Formula & Symmetry & Case & Method & Remark & Result \\
\hline
CuPt-ordered AlInP2 (11-20) & R3m & 6.1 Å film & DFT-PBE & - & mean distance to the nearest neighbour 2.404 Å; distance between the film's outermost nuclei 4.655 Å; shortest distance between two atoms 2.340 Å \\
Hg3S2Te & P3m1 & (11-20) surface, 4.4 Å film & DFT-r2SCAN & - & mean distance to the nearest neighbour 2.531 Å; distance between the film's outermost nuclei 3.139 Å; shortest distance between two atoms 2.475 Å \\
FeSTe (010) & P2_1/c & 8.9 Å film & DFT-PBE & doubtful & mean distance to the nearest neighbour 2.306 Å; distance between the film's outermost nuclei 7.825 Å; shortest distance between two atoms 2.158 Å \\
WC-type VN & P-6m2 & (11-20) surface, 9.5 Å film & DFT-PBEsol & - & mean distance to the nearest neighbour 1.988 Å; distance between the film's outermost nuclei 7.931 Å; shortest distance between two atoms 1.889 Å \\
HfPdSi (001) & Pnma & 7.5 Å film & DFT-r2SCAN & - & mean distance to the nearest neighbour 2.555 Å; distance between the film's outermost nuclei 6.098 Å; shortest distance between two atoms 2.462 Å \\
CoFeSi4 (11-20) & R-3m & 7.6 Å film & DFT-PBEsol & doubtful & mean distance to the nearest neighbour 2.298 Å; distance between the film's outermost nuclei 5.917 Å; shortest distance between two atoms 2.273 Å \\
magnesium (001) & Fm-3m & 11.3 Å film & DFT-PBE & - & mean distance to the nearest neighbour 3.147 Å; distance between the film's outermost nuclei 8.772 Å; shortest distance between two atoms 3.144 Å \\
GeSb4SnTe8 & P2/m & 2D form, 1 layer & rev-vdW-DF2 & - & mean distance to the nearest neighbour 3.018 Å; height between the outermost atoms 11.06 Å; lattice constant a 4.306 Å; lattice constant b 7.477 Å \\
Sn2GeZnO4 & Pm & sheet, 2 layers & r²SCAN+rVV10 & - & mean distance to the nearest neighbour 2.014 Å; height between the outermost atoms 7.083 Å; mean spacing of the layers 4.777 Å \\
La2MgO6Ti (010) & P2_1/c & 11.1 Å film & DFT-PBEsol & - & mean distance to the nearest neighbour 2.024 Å; distance between the film's outermost nuclei 10.26 Å; shortest distance between two atoms 1.825 Å \\
AuLi3 (110) & Fm-3m & 13.2 Å film & DFT-PBEsol & - & mean distance to the nearest neighbour 2.674 Å; distance between the film's outermost nuclei 11.76 Å; shortest distance between two atoms 2.629 Å \\
AuO2Sc (10-10) & P6_3/mmc & 13.9 Å film & DFT-PBEsol & - & mean distance to the nearest neighbour 2.034 Å; distance between the film's outermost nuclei 12.87 Å; shortest distance between two atoms 1.994 Å \\